Computed values

rev-vdW-DF2 run on cyclo-C(CHC)CHCHCHCH adsorption structure on Mo(110) finished: minimum adsorbate–surface C–Mo distance = 2.09 Å, r_max(C–C), adsorbate-internal bonds = 1.50 Å